Computed values

| Crystal | Symmetry | Case | Functional | Remark | Result | experiment |
|---|---|---|---|---|---|---|
| polar Pca2₁ Hf0.5Zr0.5O2 with cation-site fractions of 3.12% Ca and 3.12% W | - | zero stress, one Hf15Zr15CaWO64 special quasirandom structure (SQS) | r2SCAN+rVV10 | not checked against measurements | lattice constant a 5.255 Å; lattice constant b 5.043 Å; lattice constant c 5.070 Å | - |
| perovskite polymorph of NaTaO3 | - | (001) film, +2% biaxial epitaxial strain, Cm phase, a_pc ≤ b_pc | PBEsol | not checked against measurements | lattice constant a 3.968 Å; lattice constant b 3.968 Å; lattice constant c 3.864 Å; volume per formula unit 60.85 Å³; mean bond angle at the anions that join octahedra 161.7 degrees | - |
| cubic rocksalt (B1) GaN with lithium and niobium substituting 4.17% and 4.17% of the cations, respectively | - | zero stress, one Ga44Li2Nb2N48 special quasirandom structure (SQS) | PBEsol | not checked against measurements | lattice constant a 4.236 Å | - |
| rutile TiO2/GeO2 (101) superlattice | - | bilayer period of 3 + 1 cation planes, zero-stress P21/c phase, directions indexed as in ideal rutile | r2SCAN+rVV10 | not checked against measurements | lattice constant a 4.536 Å; lattice constant b 4.533 Å; lattice constant c 2.945 Å; volume per formula unit 30.28 Å³; largest deviation of a cell angle from 90° 0.1 degrees | - |
| planar-constrained layered hexagonal phase of Al0.67Sc0.33N with 8.33% of the cations replaced by Ti and 8.33% of the anions by C | - | zero stress, one Al28Sc16Ti4C4N44 special quasirandom structure (SQS) | r2SCAN | not checked against measurements | lattice constant a 3.457 Å; lattice constant c 4.322 Å | - |
| wurtzite GaN with Zn on 12.5% of the cation sites and Ge on 12.5% of the cation sites | - | stress-free, one quasi-random Ga36Zn6Ge6N48 cell | HSE06 | not checked against measurements | lattice constant a 3.189 Å; lattice constant c 5.187 Å | - |
| layered hexagonal phase of ZnO with yttrium on 12.5% of the cation sites and a compensating cation-vacancy concentration of 6.25% of those sites, constrained to stay flat | - | zero stress, one Zn39Y6O48 special quasirandom structure (SQS) | LDA | not checked against measurements | lattice constant a 3.413 Å; lattice constant c 4.420 Å | - |
| rutile-type TiO2 with 1 substitutional Mg on the Ti sublattice and 1 vacancy on the O sublattice per 8-formula-unit cell | - | (110) film with in-plane lattice fixed to IrO2, most favorable arrangement found, P1 symmetry, a ≤ b in the ideal rutile frame | LDA | not checked against measurements; for one orientation of the dopants; the film keeps a shear from its dopants' order | lattice constant a 4.454 Å; lattice constant b 4.456 Å; lattice constant c 3.140 Å | - |
| rock salt Al0.75Sc0.25N with Ca on 4.17% of the cation sites and Si on 4.17% of the cation sites | - | stress-free, one quasi-random Al32Sc12Si2Ca2N48 cell | LDA | not checked against measurements | lattice constant a 4.164 Å | - |
| rock salt AlN with Be on 12.5% of the cation sites and Ge on 12.5% of the cation sites | - | stress-free, one quasi-random Al36Be6Ge6N48 cell | PBEsol | not checked against measurements | lattice constant a 4.045 Å | - |
| zinc-blende-type ZnO alloyed with Na and Y at cation fractions of 16.7% and 16.7%, respectively | - | zero stress, one Zn32Na8Y8O48 special quasirandom structure (SQS) | PBEsol | not checked against measurements | lattice constant a 4.715 Å | - |
| zinc blende AlN with In on 4.17% of the cation sites and La on 4.17% of the cation sites | - | stress-free, one quasi-random Al44In2La2N48 cell | PBEsol | not checked against measurements | lattice constant a 4.448 Å | - |
| Ba-doped SrTiO3 perovskite (4 Ba replacing Sr per 8 f.u.) | - | one quasi-random cell, (111) film at 0% biaxial strain, space group Cc, pseudocubic axes a ≤ b ≤ c | PBEsol | not checked against measurements; for one orientation of the dopants | lattice constant a 3.937 Å; lattice constant b 3.942 Å; lattice constant c 3.942 Å; volume per formula unit 61.18 Å³; mean bond angle at the anions that join octahedra 173.9 degrees | - |
| anatase TiO2 supercell of 16 formula units with 1 Be and 2 Sb substituting for Ti | - | most stable configuration found, fully relaxed cell, P1 symmetry, ideal anatase axes with a ≤ b | LDA | not checked against measurements | lattice constant a 3.766 Å; lattice constant b 3.769 Å; lattice constant c 9.509 Å; volume per formula unit 33.74 Å³; largest deviation of a cell angle from 90° 0.3 degrees | - |
| Co | Fm-3m | - | PBEsol | - | lattice constant a 3.468 Å | a = 3.55 Å (fcc (β), 293 K) |
| polar Pca2₁ HfO2 with cation-site fractions of 6.25% Ba and 12.5% Nb | - | zero stress, one Hf26Nb4Ba2O64 special quasirandom structure (SQS) | HSE06 | not checked against measurements | lattice constant a 5.296 Å; lattice constant b 5.075 Å; lattice constant c 5.091 Å | - |
| rock salt AlN with P on 4.17% of the anion sites | - | unstrained Al48P2N46 supercell | LDA | not checked against measurements | lattice constant a 4.064 Å | - |
| layered hexagonal phase of Al0.75Sc0.25N with zirconium on 6.25% of the cation sites and a compensating cation-vacancy concentration of 2.08% of those sites, constrained to stay flat | - | on a wurtzite-phase (0001) template at +1% epitaxial strain, single quasirandom Al32Sc12Zr3N48 supercell | r2SCAN | not checked against measurements | lattice constant a 3.311 Å; lattice constant c 4.472 Å | - |
| polar orthorhombic Hf0.5Zr0.5O2 (space group 29) with cation-site Eu at 12.5% and compensating O vacancies on 3.12% of the O sublattice | - | zero stress, one Hf14Zr14Eu4O62 special quasirandom structure (SQS) | PBEsol | not checked against measurements | lattice constant a 5.261 Å; lattice constant b 5.083 Å; lattice constant c 5.132 Å | - |
| O-doped layered hexagonal AlN, held flat, with O on 6.25% of anion sites and 2.08% of cation sites vacant for compensation | - | clamped to the wurtzite phase's (0001) plane at -1% biaxial strain, Al47N45O3 cell | r2SCAN | not checked against measurements | lattice constant a 3.077 Å; lattice constant c 4.453 Å | - |
| layered hexagonal (held flat) ZnS with Mg on 8.33% of the cation sites | - | stress-free, one quasi-random Zn44Mg4S48 cell | LDA | not checked against measurements | lattice constant a 3.931 Å; lattice constant c 5.579 Å | - |
| zinc-blende-type GaN alloyed with Mg and Ge at cation fractions of 8.33% and 8.33%, respectively | - | zero stress, one Ga40Mg4Ge4N48 special quasirandom structure (SQS) | LDA | not checked against measurements | lattice constant a 4.468 Å | - |
| (Zn, W) co-doped layered hexagonal AlN with 12.5% Zn and 4.17% W on the cation sites, layers held flat | - | zero stress, one Al40Zn6W2N48 special quasirandom structure (SQS) | r2SCAN+rVV10 | not checked against measurements | lattice constant a 3.313 Å; lattice constant c 4.241 Å | - |
| polar orthorhombic (Pca21) Hf0.5Zr0.5O2 with N on 3.12% of the anion sites and compensating vacancies on 1.56% of the O sites | - | (111) film at -2% biaxial strain, one quasi-random Hf16Zr16O61N2 cell | r2SCAN | not checked against measurements | lattice constant a 5.222 Å; lattice constant b 5.020 Å; lattice constant c 5.068 Å | - |
| (Li, Al) co-doped layered hexagonal ZnO with 16.7% Li and 16.7% Al on the cation sites, layers held flat | - | zero stress, one Zn32Li8Al8O48 special quasirandom structure (SQS) | PBEsol | not checked against measurements | lattice constant a 3.399 Å; lattice constant c 4.300 Å | - |
| polar Pca2₁ Hf0.5Zr0.5O2 with cation-site fractions of 6.25% Ga and 6.25% P | - | zero stress, one Hf14Zr14Ga2P2O64 special quasirandom structure (SQS) | r2SCAN+rVV10 | not checked against measurements | lattice constant a 5.266 Å; lattice constant b 5.016 Å; lattice constant c 5.079 Å | - |
| polar orthorhombic Hf0.25Zr0.75O2 (space group 29) with cation-site La at 12.5% and compensating O vacancies on 3.12% of the O sublattice | - | zero stress, one Zr21Hf7La4O62 special quasirandom structure (SQS) | r2SCAN | not checked against measurements; the polar phase is strongly distorted | lattice constant a 5.287 Å; lattice constant b 5.141 Å; lattice constant c 5.200 Å | - |
| (Mg, Ge) co-doped layered hexagonal GaN with 25% Mg and 25% Ge on the cation sites, layers held flat | - | zero stress, one Ga24Mg12Ge12N48 special quasirandom structure (SQS) | LDA | not checked against measurements | lattice constant a 3.345 Å; lattice constant c 4.483 Å | - |
| polar orthorhombic HfO2 (space group 29) with cation-site Eu at 18.8% and compensating O vacancies on 4.69% of the O sublattice | - | zero stress, one Hf26Eu6O61 special quasirandom structure (SQS) | HSE06 | not checked against measurements; the polar phase is strongly distorted; a more distorted form of the stress-free polar phase is lower | lattice constant a 5.249 Å; lattice constant b 5.144 Å; lattice constant c 5.170 Å | - |
| zinc blende GaN with Li on 4.17% of the cation sites and Hf on 8.33% of the cation sites | - | stress-free, one quasi-random Ga42Hf4Li2N48 cell | PBEsol | not checked against measurements | lattice constant a 4.538 Å | - |
| (Mg, Zr) co-doped layered hexagonal Al0.75Sc0.25N with 4.17% Mg and 4.17% Zr on the cation sites, layers held flat | - | zero stress, one Al32Sc12Zr2Mg2N48 special quasirandom structure (SQS) | LDA | not checked against measurements | lattice constant a 3.406 Å; lattice constant c 4.239 Å | - |
| (Mg, Si) co-doped layered hexagonal Al0.67Sc0.33N with 2.08% Mg and 2.08% Si on the cation sites, layers held flat | - | zero stress, one Al30Sc16SiMgN48 special quasirandom structure (SQS) | r2SCAN | not checked against measurements | lattice constant a 3.438 Å; lattice constant c 4.280 Å | - |